[HSE06] Pd5AuAs (P4/mmm): theoretical bandgap energy = 0.00 eV
[PBEsol+DMFT] blue gold (AuIn2), vanadium incorporated on the Au sublattice, sublattice concentration 1/8: max. long-lived d moment (PM state) = 3.113 μB, max. d-shell μ_inst = 3.381 μB